Calculated properties

* WVSe2S2, sheet: PET-OMat-S (machine-learned potential) mixing energy relative to isostructural WVS4 and WVSe4 sheets -5.242 meV per atom